Relaxed structures from a DFT study of these cases:
- an N vacancy with added H near the interface of Al2O3 on Al0.25Ga0.75N(0001)
- an N vacancy near the interface of Al2O3 on Al0.25Ga0.75N(0001)

They can include metastable forms and reference structures, such as a clean host or a free molecule. Learned potentials proposed many of the starting structures, and made any amorphous part.

A periodic cell (Al71Ga56H4N74O79, charge +2, net moment 1 μB), relaxed in r2SCAN:
284
Lattice="11.4785 0 0 -0.4415 11.47 0 -0.3357 -0.4538 23.5157" pbc="T T T"
N 3.516 0.892 0.03
N 5.594 3.176 0.04
N 2.538 3.99 0.072
N 7.876 5.479 0.071
N 0.816 10.079 0.084
N 0.374 1.669 0.212
N 8.75 2.388 0.18
N 10.984 4.762 0.16
N 4.729 6.286 0.222
N 6.942 8.583 0.184
N 6.555 0.157 0.323
N 1.755 7.068 0.277
N 10.082 7.81 0.282
N 3.963 9.322 0.267
N 9.139 10.907 0.322
Al 5.199 1.452 0.745
Ga 2.196 2.181 0.727
Ga 7.372 3.711 0.711
Ga 10.497 2.975 0.799
Ga 4.325 4.459 0.765
Ga 1.26 5.243 0.823
Ga 9.595 5.989 0.826
Ga 6.563 6.755 0.789
Ga 2.584 10.621 0.777
Ga 10.972 11.329 0.825
Al 8.303 0.7 0.892
Al 3.502 7.569 0.863
Ga 0.374 8.336 0.86
Ga 8.7 9.069 0.882
Al 5.686 9.828 0.868
N 5.183 1.391 2.682
N 2.162 2.168 2.702
N 10.525 2.961 2.735
N 7.406 3.721 2.697
N 4.318 4.484 2.722
N 6.535 6.792 2.74
N 3.405 7.556 2.744
N 2.562 10.667 2.732
N 8.253 0.672 2.767
N 1.254 5.299 2.767
N 9.624 6.009 2.77
N 0.403 8.298 2.796
N 8.742 9.079 2.801
N 5.673 9.886 2.752
N 10.958 11.366 2.761
Al 6.514 0.176 3.345
Al 3.451 0.931 3.343
Ga 5.643 3.194 3.325
Ga 0.378 1.689 3.369
Ga 8.739 2.465 3.367
Ga 2.557 3.97 3.356
Ga 10.962 4.744 3.392
Ga 7.841 5.499 3.366
Ga 4.761 6.278 3.355
Al 1.692 7.042 3.387
Ga 10.079 7.803 3.392
Ga 6.968 8.575 3.406
Ga 3.882 9.36 3.354
Ga 0.816 10.108 3.401
Ga 9.173 10.879 3.398
N 6.526 0.177 5.245
N 3.408 0.896 5.267
N 0.318 1.72 5.327
N 8.781 2.475 5.325
N 5.643 3.22 5.284
N 2.544 3.977 5.309
N 7.814 5.547 5.317
N 4.798 6.313 5.314
N 1.667 7.039 5.285
N 10.038 7.842 5.34
N 3.846 9.386 5.306
N 0.826 10.126 5.347
N 10.93 4.708 5.351
N 6.996 8.563 5.361
N 9.177 10.836 5.352
Ga 8.289 0.675 5.927
Ga 5.188 1.433 5.887
Ga 2.098 2.196 5.947
Al 10.504 2.957 5.947
Ga 7.414 3.739 5.917
Ga 4.317 4.511 5.897
Ga 9.605 6.032 5.92
Al 6.532 6.808 5.912
Ga 3.435 7.581 5.917
Ga 0.347 8.33 5.943
Al 8.739 9.087 5.941
Ga 5.639 9.867 5.917
Al 2.551 10.623 5.917
Ga -0.087 -0.084 5.969
Ga 1.224 5.26 5.955
N 5.168 1.455 7.849
N 4.254 4.504 7.844
N 6.529 6.815 7.805
N 8.755 9.107 7.842
N 2.56 10.601 7.829
N -0.059 -0.042 7.934
N 8.282 0.706 7.89
N 10.491 2.906 7.858
N 7.425 3.712 7.874
N 1.246 5.236 7.935
N 9.609 6.029 7.864
N 3.435 7.631 7.873
N 0.342 8.332 7.897
N 5.585 9.883 7.873
N 2.064 2.226 7.952
Ga 3.41 0.914 8.404
Al 8.732 2.455 8.446
Ga 5.614 3.251 8.43
Ga 4.755 6.306 8.42
Ga 6.965 8.623 8.444
Ga 6.503 0.199 8.5
Al 0.322 1.699 8.549
Al 2.559 3.98 8.496
Ga 10.892 4.727 8.476
Ga 7.837 5.535 8.467
Ga 1.678 7.074 8.497
Ga 10.057 7.802 8.518
Al 3.859 9.381 8.473
Ga 9.193 10.893 8.514
Ga 0.796 10.106 8.552
N 8.722 2.478 10.328
N 4.762 6.29 10.346
O 3.461 0.788 10.387
N 5.548 3.284 10.373
N 2.606 4.012 10.421
N 10.844 4.704 10.435
N 7.806 5.549 10.428
N 6.941 8.709 10.384
N 3.854 9.431 10.376
N 6.439 0.225 10.476
N 0.263 1.711 10.505
N 1.687 7.08 10.474
N 10.063 7.774 10.478
N 0.846 10.089 10.538
N 9.209 10.902 10.472
Ga 1.185 5.263 10.838
Ga 7.363 3.734 10.896
Al 10.392 2.956 10.996
Al 4.339 4.583 10.998
Ga 6.501 6.877 10.96
Ga 3.492 7.613 10.97
Ga 8.747 9.123 11.017
Al 5.6 9.916 10.979
Ga 8.269 0.702 11.064
Ga 5.152 1.547 11.063
Al 2.557 10.593 11.129
Ga -0.069 -0.139 11.218
Ga 2.014 2.279 11.203
Ga 9.543 6.012 11.167
Ga 0.335 8.284 11.172
H 8.29 0.752 12.599
O 0.876 5.233 12.65
O 7.219 3.379 12.724
O 6.639 7.32 12.738
O 5.384 9.921 12.723
O 4.606 2.058 12.841
O 10.245 3.07 12.823
O 4.656 4.778 12.772
O 3.89 7.524 12.777
O 9.086 8.99 12.849
O 2.623 10.849 12.915
O 9.104 6.11 13.052
O 0.237 7.982 13.119
O -0.256 10.85 13.063
O 1.601 2.823 13.62
Al 5.597 3.402 13.635
Al 0.218 3.852 13.561
Al 8.2 7.647 13.561
Al 8.618 2.876 13.736
Al 5.359 8.303 13.684
Al 3.972 6.085 13.8
Al 4.204 10.737 13.801
Al 0.783 6.474 13.88
Al 3.189 2.264 14.035
Al 10.579 9.274 13.974
Al 1.563 -0.228 14.269
O 8.618 1.307 14.63
O 2.384 6.187 14.647
O 6.983 8.572 14.743
O 5.456 0.459 14.817
O -0.243 5.146 14.796
O 4.139 3.534 14.912
Al 9.326 5.696 14.851
O 5.087 6.8 14.926
O 4.295 9.335 14.857
O 8.955 3.972 15.028
O 9.662 7.593 15.011
O 2.984 0.783 15.065
O 6.658 2.928 15.055
O 9.442 10.242 15.145
O 0.369 0.892 15.201
O 0.721 9.735 15.19
Al 10.078 0.502 15.277
Al 6.967 1.114 15.436
O 7.501 5.886 15.534
Al 7.958 9.592 15.844
Al 6.494 7.27 16.01
Al 7.42 4.174 16.142
Al 4.424 0.815 16.373
Al 2.383 6.476 16.406
O 7.186 11.04 16.404
Al 4.07 9.1 16.548
Al 4.276 3.881 16.644
Al -0.171 5.048 16.689
O 2.566 8.201 16.718
Al 0.443 1.707 16.785
O 9.68 5.776 16.793
O 0.69 6.544 16.763
Al 0.967 9.097 16.816
O 10.147 1.319 16.851
Al 9.626 7.579 16.917
O 6.096 1.392 17.042
O 7.966 8.221 16.977
O 0.354 3.439 17.099
O 5.889 4.426 17.238
O 5.319 7.989 17.227
O 3.738 2.291 17.253
O 3.18 5.172 17.279
O 3.943 10.71 17.306
O 10.753 8.885 17.356
O 8.467 3.77 17.61
Al 7.03 0.262 17.932
Al 9.272 2.314 17.995
O 1.31 1.359 18.269
O 1.553 9.817 18.415
Al 9.067 5.305 18.541
O 8.321 1.06 18.754
O 10.885 4.874 18.941
O 9.701 7.109 18.865
Al 5.076 7.593 18.946
Al 3.46 2.271 19.024
Al 0.412 3.258 19.143
Al 5.932 4.564 19.068
Al 10.266 9.232 19.058
O 5.852 10.662 19.1
Al 1.522 -0.109 19.239
O 8.664 10.05 19.196
Al 4.05 10.544 19.239
O 10.447 2.185 19.302
O 2.227 3.6 19.259
Al 2.945 5.266 19.254
O 4.673 5.912 19.272
O 1.705 6.573 19.31
O 3.734 8.716 19.274
O -0.646 10.936 19.316
O 3.397 0.509 19.485
Al 9.812 0.405 19.565
O 4.943 3.165 19.588
O 7.575 5.11 19.584
Al -0.154 6.548 19.616
Al 1.947 8.364 19.55
Al 7.101 9.604 19.729
O 6.513 8.001 19.803
O 0.121 8.38 19.957
O 1.609 -0.363 21.093
O 0.526 3.504 21.099
O 3.054 5.075 21.176
O 3.981 10.512 21.207
O 9.348 0.543 21.301
O 6.751 1.967 21.273
O 10.734 6.12 21.307
O 3.424 2.206 21.361
O 5.821 4.695 21.44
O 2.048 8.562 21.365
Al 5.293 2.858 21.495
O 8.977 3.741 21.452
Al 7.62 5.039 21.546
O 7.25 9.679 21.494
Al 3.21 0.367 21.6
O 8.02 6.831 21.599
O 4.833 7.553 21.594
O 10.029 9.158 21.591
Al 2.232 3.566 21.688
Al 0.487 9.498 21.679
Al 8.363 2.021 21.814
Al 10.624 4.36 21.816
Al 6.637 7.989 21.761
Al 4.484 5.815 21.882
Al 3.675 8.905 21.924
Al 9.652 7.395 21.966
Al 8.772 10.385 22.021
H 0.019 1.189 22.706
H 6.249 -0.311 22.813
H 1.412 6.635 22.771

A periodic cell (Al71Ga56H4N74O79, charge +3), relaxed in r2SCAN:
284
Lattice="11.4785 0 0 -0.4415 11.47 0 -0.3357 -0.4538 23.5157" pbc="T T T"
N 3.511 0.893 0.034
N 5.589 3.179 0.045
N 2.533 3.993 0.081
N 7.87 5.481 0.075
N 0.813 10.082 0.092
N 0.37 1.672 0.22
N 8.745 2.39 0.185
N 10.976 4.765 0.172
N 4.722 6.287 0.224
N 6.936 8.585 0.188
N 6.549 0.16 0.33
N 1.748 7.071 0.287
N 10.075 7.814 0.295
N 3.956 9.323 0.273
N 9.134 10.911 0.331
Al 5.193 1.455 0.749
Ga 2.192 2.182 0.731
Ga 7.367 3.713 0.714
Ga 10.491 2.977 0.804
Ga 4.321 4.461 0.77
Ga 1.254 5.247 0.83
Ga 9.587 5.992 0.834
Ga 6.557 6.757 0.791
Ga 2.58 10.624 0.782
Ga 10.968 11.331 0.831
Al 8.297 0.703 0.898
Al 3.496 7.571 0.869
Ga 0.369 8.341 0.869
Ga 8.692 9.073 0.889
Al 5.679 9.831 0.872
N 5.177 1.397 2.69
N 2.158 2.174 2.712
N 10.521 2.966 2.744
N 7.402 3.726 2.705
N 4.315 4.491 2.731
N 6.53 6.798 2.744
N 2.558 10.673 2.741
N 8.248 0.678 2.776
N 1.25 5.305 2.776
N 9.62 6.014 2.78
N 3.401 7.562 2.753
N 0.399 8.305 2.806
N 8.736 9.085 2.81
N 5.667 9.892 2.76
N 10.954 11.371 2.77
Al 6.508 0.183 3.349
Al 3.447 0.937 3.346
Ga 5.639 3.199 3.328
Ga 0.373 1.694 3.37
Ga 8.735 2.471 3.37
Ga 2.553 3.978 3.357
Ga 10.958 4.749 3.396
Ga 7.837 5.505 3.368
Ga 4.758 6.286 3.357
Al 1.688 7.049 3.392
Ga 10.075 7.809 3.395
Ga 6.962 8.58 3.408
Ga 3.877 9.367 3.359
Ga 0.813 10.114 3.406
Ga 9.169 10.884 3.4
N 6.519 0.187 5.256
N 3.403 0.907 5.28
N 0.314 1.727 5.336
N 8.779 2.482 5.333
N 5.64 3.228 5.294
N 2.542 3.988 5.317
N 7.812 5.556 5.323
N 4.796 6.326 5.321
N 1.665 7.048 5.295
N 10.036 7.849 5.347
N 3.84 9.399 5.318
N 10.929 4.715 5.361
N 6.993 8.573 5.367
N 0.825 10.135 5.36
N 9.174 10.844 5.359
Ga 8.286 0.683 5.924
Ga 5.182 1.443 5.891
Ga 2.092 2.209 5.935
Al 10.501 2.965 5.949
Ga 7.414 3.748 5.913
Ga 4.318 4.525 5.893
Ga 9.604 6.04 5.921
Al 6.532 6.819 5.912
Ga 3.432 7.593 5.92
Ga 0.343 8.339 5.945
Al 8.736 9.094 5.941
Ga 5.635 9.874 5.918
Al 2.547 10.635 5.925
Ga 11.387 -0.079 5.968
Ga 1.221 5.271 5.956
N 4.259 4.523 7.845
N 6.532 6.827 7.808
N 8.755 9.113 7.847
N -0.063 -0.037 7.943
N 8.276 0.713 7.894
N 5.153 1.468 7.874
N 10.492 2.912 7.871
N 7.426 3.722 7.875
N 1.25 5.251 7.949
N 9.614 6.035 7.87
N 3.434 7.652 7.884
N 0.343 8.343 7.905
N 5.581 9.893 7.881
N 2.554 10.628 7.857
N 2.054 2.249 7.959
Ga 3.388 0.946 8.393
Al 8.728 2.462 8.438
Ga 5.618 3.271 8.422
Ga 4.758 6.327 8.415
Ga 6.965 8.634 8.443
Ga 6.498 0.206 8.492
Al 0.319 1.7 8.536
Al 2.568 4.002 8.479
Ga 10.897 4.737 8.477
Ga 7.84 5.546 8.462
Ga 1.68 7.091 8.499
Ga 10.058 7.809 8.52
Al 3.857 9.401 8.48
Ga 9.186 10.897 8.51
Ga 0.788 10.111 8.562
N 8.729 2.478 10.323
N 4.766 6.315 10.344
N 5.562 3.304 10.367
N 2.635 4.013 10.42
N 7.813 5.557 10.426
N 6.94 8.724 10.386
N 3.842 9.476 10.391
N 6.419 0.239 10.473
O 3.323 0.924 10.528
N 0.298 1.701 10.518
N 10.864 4.703 10.45
N 1.698 7.088 10.483
N 10.069 7.776 10.484
N 9.202 10.909 10.474
N 0.841 10.087 10.555
Ga 1.203 5.279 10.835
Ga 7.378 3.746 10.89
Al 10.399 2.948 10.973
Al 4.368 4.61 10.993
Ga 6.512 6.89 10.959
Ga 3.499 7.638 10.976
Ga 8.748 9.123 11.023
Al 5.601 9.929 10.983
Ga 8.262 0.709 11.06
Ga 5.17 1.575 11.052
Ga 1.997 2.345 11.102
Ga -0.084 -0.159 11.223
Ga 9.548 6.014 11.166
Ga 0.337 8.273 11.196
Al 2.535 10.61 11.158
H 8.277 0.756 12.595
O 7.23 3.363 12.716
O 0.991 5.149 12.66
O 6.669 7.319 12.736
O 5.403 9.928 12.729
O 4.605 2.081 12.806
O 10.287 3.003 12.806
O 4.688 4.794 12.765
O 3.921 7.545 12.775
O 9.116 8.977 12.849
O 2.625 10.906 12.936
O 1.746 2.592 13.089
O 9.124 6.086 13.051
O 0.261 7.926 13.145
O -0.247 10.839 13.062
Al 0.313 3.722 13.466
Al 5.604 3.42 13.62
Al 8.228 7.637 13.568
Al 8.639 2.852 13.706
Al 5.397 8.303 13.692
Al 4.002 6.102 13.791
Al 4.216 10.713 13.804
Al 0.803 6.396 13.903
Al 3.25 2.209 14.007
Al 10.598 9.252 13.989
Al 1.538 -0.19 14.275
O 8.584 1.303 14.622
O 2.425 6.162 14.633
O 7.01 8.569 14.74
O 5.397 0.485 14.813
O -0.176 4.978 14.751
Al 9.316 5.658 14.845
O 4.069 3.537 14.885
O 5.118 6.801 14.921
O 4.32 9.329 14.865
O 8.931 3.942 15.006
O 9.685 7.566 15
O 2.918 0.832 15.095
O 0.334 1.038 15.093
O 6.599 2.932 15.06
O 9.457 10.249 15.141
Al 10.061 0.518 15.247
O 0.712 9.792 15.208
Al 6.933 1.113 15.434
O 7.512 5.874 15.537
Al 7.975 9.592 15.849
Al 6.517 7.269 16.019
Al 7.405 4.159 16.14
Al 4.401 0.815 16.403
Al 2.398 6.474 16.389
O 7.167 11.031 16.386
Al 4.267 3.879 16.632
Al -0.146 5.005 16.626
O 0.687 6.519 16.635
Al 4.077 9.094 16.557
O 2.564 8.198 16.696
O 10.154 1.283 16.839
Al 0.44 1.695 16.778
O 9.713 5.735 16.756
Al 0.979 9.111 16.817
Al 9.649 7.546 16.91
O 6.089 1.378 17.044
O 7.989 8.206 16.963
O 0.355 3.42 17.124
O 5.88 4.423 17.23
O 5.328 7.982 17.228
O 3.745 2.298 17.257
O 3.169 5.162 17.27
O 10.769 8.862 17.345
O 3.929 10.704 17.308
O 8.47 3.748 17.595
Al 7.033 0.251 17.929
Al 9.287 2.295 17.982
O 1.36 1.267 18.179
O 1.555 9.792 18.422
Al 9.067 5.28 18.529
O 8.33 1.049 18.745
O 9.699 7.081 18.829
Al 3.456 2.264 19.028
O 10.864 4.864 18.969
Al 5.075 7.585 18.95
Al 10.271 9.23 19.041
Al 5.923 4.56 19.066
O 5.853 10.65 19.095
Al 1.529 -0.13 19.23
Al 0.387 3.297 19.173
O 8.665 10.038 19.182
O 10.474 2.162 19.283
O 2.207 3.58 19.254
Al 2.934 5.253 19.25
O 4.661 5.905 19.264
O 1.681 6.559 19.274
O 3.729 8.704 19.268
Al 4.051 10.533 19.254
O -0.643 10.925 19.314
O 3.405 0.504 19.496
Al 9.816 0.392 19.567
O 4.932 3.165 19.589
O 7.572 5.098 19.571
Al -0.175 6.541 19.626
Al 1.938 8.347 19.554
Al 7.105 9.595 19.73
O 6.511 7.995 19.806
O 0.105 8.365 19.955
O 1.609 -0.373 21.089
O 0.517 3.516 21.11
O 3.043 5.073 21.168
O 3.976 10.5 21.211
O 9.346 0.541 21.299
O 6.745 1.965 21.274
O 10.722 6.125 21.318
O 3.416 2.207 21.365
O 5.815 4.696 21.437
O 2.038 8.546 21.366
Al 5.287 2.857 21.497
O 8.972 3.739 21.453
Al 7.615 5.038 21.544
O 7.252 9.675 21.494
Al 3.207 0.364 21.6
O 8.016 6.829 21.6
O 4.826 7.549 21.594
O 10.028 9.16 21.604
Al 2.226 3.565 21.7
Al 0.48 9.496 21.685
Al 8.357 2.019 21.818
Al 10.612 4.367 21.83
Al 6.632 7.987 21.765
Al 4.475 5.812 21.883
Al 3.665 8.896 21.93
Al 9.643 7.4 21.98
Al 8.77 10.386 22.03
H 0.014 1.191 22.714
H 6.244 -0.308 22.82
H 1.404 6.639 22.781

A periodic cell (Al71Ga56H4N74O79, charge +1), relaxed in r2SCAN:
284
Lattice="11.4785 0 0 -0.4415 11.47 0 -0.3357 -0.4538 23.5157" pbc="T T T"
N 3.488 0.896 0.021
N 5.579 3.182 0.036
N 2.521 4.007 0.084
N 7.849 5.495 0.066
N 0.804 10.097 0.074
N 0.356 1.687 0.209
N 8.726 2.408 0.164
N 10.957 4.786 0.16
N 4.71 6.296 0.22
N 6.922 8.601 0.189
N 6.536 0.17 0.323
N 1.734 7.083 0.283
N 10.049 7.841 0.31
N 3.946 9.334 0.258
N 9.12 10.938 0.316
Al 5.173 1.462 0.734
Ga 2.181 2.192 0.723
Ga 7.345 3.725 0.704
Ga 10.476 2.995 0.788
Ga 4.313 4.464 0.763
Ga 1.238 5.255 0.824
Ga 9.569 6.007 0.827
Ga 6.543 6.77 0.788
Ga 2.567 10.631 0.772
Ga 10.958 11.343 0.819
Al 8.283 0.722 0.888
Al 3.484 7.581 0.859
Ga 0.355 8.356 0.859
Ga 8.674 9.103 0.891
Al 5.664 9.841 0.868
N 5.167 1.394 2.679
N 2.149 2.171 2.702
N 10.512 2.966 2.729
N 7.394 3.725 2.698
N 4.308 4.487 2.725
N 6.522 6.796 2.741
N 3.393 7.559 2.744
N 2.549 10.669 2.732
N 8.239 0.682 2.766
N 1.24 5.301 2.771
N 9.609 6.013 2.775
N 0.39 8.304 2.8
N 8.726 9.091 2.81
N 5.657 9.891 2.754
N 10.946 11.371 2.76
Al 6.5 0.182 3.346
Al 3.438 0.933 3.343
Ga 5.632 3.194 3.329
Ga 0.366 1.695 3.37
Ga 8.729 2.472 3.372
Ga 2.546 3.972 3.358
Ga 10.948 4.745 3.397
Ga 7.828 5.501 3.371
Ga 4.749 6.279 3.357
Al 1.679 7.043 3.388
Ga 10.065 7.807 3.392
Ga 6.953 8.578 3.408
Ga 3.867 9.363 3.357
Ga 0.804 10.113 3.407
Ga 9.162 10.889 3.403
N 6.52 0.174 5.249
N 3.4 0.89 5.266
N 0.312 1.716 5.329
N 8.782 2.471 5.331
N 5.641 3.211 5.29
N 2.539 3.967 5.311
N 7.808 5.538 5.323
N 4.792 6.305 5.317
N 1.66 7.026 5.286
N 10.03 7.832 5.343
N 3.836 9.379 5.31
N 10.925 4.698 5.357
N 6.989 8.555 5.361
N 0.82 10.12 5.356
N 9.171 10.833 5.356
Ga 8.285 0.674 5.935
Ga 5.175 1.424 5.9
Ga 7.414 3.728 5.93
Ga 4.312 4.5 5.905
Ga 9.602 6.019 5.932
Al 6.527 6.799 5.918
Ga 3.425 7.57 5.921
Ga 0.342 8.317 5.946
Al 8.732 9.08 5.941
Ga 5.633 9.86 5.917
Al 2.546 10.621 5.927
Ga 11.386 -0.084 5.98
Ga 2.093 2.186 5.959
Al 10.505 2.949 5.969
Ga 1.22 5.245 5.97
N 4.258 4.482 7.849
N 6.529 6.798 7.808
N 8.751 9.091 7.839
N 2.563 10.595 7.838
N -0.057 -0.051 7.943
N 8.285 0.698 7.895
N 5.157 1.435 7.862
N 10.506 2.888 7.886
N 7.438 3.69 7.888
N 1.249 5.205 7.949
N 9.613 6.002 7.877
N 3.427 7.61 7.876
N 0.344 8.301 7.897
N 5.585 9.867 7.866
N 2.064 2.207 7.952
Ga 5.623 3.229 8.44
Ga 4.753 6.286 8.421
Ga 6.505 0.182 8.5
Ga 3.397 0.908 8.455
Al 8.751 2.437 8.48
Al 2.566 3.945 8.526
Ga 10.9 4.707 8.519
Ga 7.836 5.517 8.482
Ga 1.675 7.036 8.517
Ga 10.051 7.784 8.516
Ga 6.96 8.609 8.451
Al 3.859 9.362 8.467
Ga 0.795 10.081 8.541
Ga 9.194 10.877 8.515
Al 0.345 1.681 8.603
N 4.76 6.266 10.343
N 8.768 2.454 10.368
N 5.578 3.253 10.373
N 2.637 3.948 10.431
N 7.803 5.529 10.441
N 6.93 8.692 10.389
N 3.854 9.404 10.36
N 6.448 0.202 10.457
O 3.414 0.798 10.456
N 10.86 4.683 10.494
N 1.686 7.013 10.499
N 10.052 7.751 10.465
N 0.846 10.039 10.504
N 9.212 10.875 10.463
N 0.325 1.676 10.56
Ga 7.387 3.705 10.919
Ga 1.221 5.178 10.893
Al 4.36 4.546 10.987
Ga 6.49 6.86 10.97
Ga 3.491 7.588 10.968
Ga 8.741 9.101 11.013
Al 5.589 9.909 10.991
Ga 8.277 0.671 11.08
Ga 5.173 1.514 11.079
Al 10.448 2.916 11.07
Al 2.547 10.549 11.106
Ga -0.06 -0.19 11.211
Ga 9.537 6.001 11.183
Ga 0.329 8.242 11.151
Ga 2.04 2.284 11.468
H 8.278 0.658 12.614
O 7.261 3.331 12.737
O 4.719 4.743 12.747
O 1.056 4.972 12.74
O 6.573 7.334 12.745
O 5.317 9.975 12.723
O 4.686 1.93 12.845
O 3.884 7.51 12.774
O 9.051 8.944 12.838
O 10.333 3.007 12.915
O 2.561 10.722 12.878
O 0.198 7.82 13.045
O -0.255 10.672 13.006
O 9.044 6.101 13.052
Al 5.594 3.301 13.624
Al 8.134 7.637 13.559
Al 5.3 8.372 13.688
Al 8.649 2.864 13.779
Al 0.264 3.753 13.786
Al 4.039 6.055 13.768
Al 0.861 6.384 13.812
Al 4.129 10.861 13.827
Al 10.55 9.158 13.98
Al 2.963 2.272 14.051
Al 1.146 11.01 14.205
O 8.673 1.285 14.634
O 2.44 6.156 14.611
O 6.946 8.591 14.741
O 5.562 0.444 14.849
O 4.127 3.505 14.825
O -0.262 5.237 14.776
Al 9.32 5.728 14.844
O 3.108 0.636 14.934
O 1.394 2.94 14.871
O 4.26 9.397 14.851
O 8.978 4.002 15.04
O 5.066 6.81 14.954
O 9.61 7.608 15.008
O 0.476 0.627 15.149
O 6.693 2.93 15.064
O 0.71 9.481 15.103
O 9.438 10.221 15.127
Al 10.181 0.472 15.262
Al 7.044 1.117 15.458
O 7.514 5.91 15.562
Al 7.951 9.606 15.822
Al 6.48 7.29 16.015
Al 7.438 4.185 16.155
Al 4.512 0.815 16.338
Al 2.485 6.496 16.346
Al 0.713 1.958 16.444
O 7.232 11.051 16.432
Al 4.1 9.152 16.547
O 10.357 1.583 16.626
Al 4.29 3.898 16.556
Al -0.109 5.182 16.616
O 0.757 6.699 16.677
O 2.662 8.188 16.716
O 9.731 5.817 16.826
Al 0.944 8.862 16.753
Al 9.561 7.6 16.942
O 7.925 8.253 16.981
O 6.154 1.421 17.061
O 3.785 2.302 17.128
O 0.324 3.622 17.25
O 5.882 4.444 17.207
O 3.176 5.156 17.245
O 5.332 8.027 17.236
O 10.716 8.876 17.33
O 3.996 10.745 17.33
O 8.497 3.798 17.622
Al 7.104 0.311 17.946
Al 9.463 2.386 17.873
O 1.512 1.354 17.984
O 1.526 9.753 18.329
O 8.483 1.107 18.604
Al 9.048 5.323 18.573
Al 3.324 2.251 18.843
O 9.656 7.15 18.892
Al 5.066 7.622 18.945
Al 1.554 -0.091 19.043
Al 5.878 4.561 19.04
Al 10.29 9.304 19.008
O 5.906 10.737 19.133
Al 0.361 3.417 19.16
O 2.183 3.615 19.25
O 10.772 4.93 19.153
Al 2.922 5.275 19.246
O 4.641 5.941 19.249
O 8.693 10.087 19.246
O -0.619 11.011 19.182
O 10.55 2.2 19.271
O 1.659 6.591 19.296
O 3.742 8.762 19.296
Al 4.096 10.592 19.25
O 3.393 0.529 19.464
Al 9.872 0.48 19.548
O 4.834 3.18 19.532
Al 1.94 8.394 19.528
O 7.517 5.13 19.574
Al -0.211 6.614 19.685
Al 7.123 9.626 19.734
O 6.498 8.036 19.809
O 0.099 8.44 19.963
O 1.591 -0.356 21.01
O 0.517 3.568 21.13
O 6.733 2.016 21.22
O 3.031 5.093 21.167
O 3.978 10.548 21.211
O 9.342 0.593 21.274
O 3.402 2.217 21.409
Al 5.236 2.86 21.433
O 8.958 3.783 21.447
O 5.78 4.696 21.421
O 10.741 6.213 21.392
O 2.039 8.575 21.352
Al 7.581 5.058 21.526
O 7.243 9.701 21.504
Al 3.168 0.387 21.564
O 7.999 6.851 21.604
O 4.82 7.566 21.596
O 10.021 9.204 21.621
Al 0.479 9.528 21.65
Al 2.22 3.579 21.696
Al 8.339 2.063 21.795
Al 10.604 4.425 21.809
Al 6.619 8.013 21.762
Al 4.461 5.828 21.879
Al 3.663 8.928 21.907
Al 9.616 7.454 21.998
Al 8.763 10.43 22.008
H 0.004 1.208 22.703
H 6.228 -0.307 22.813
H 1.383 6.649 22.777
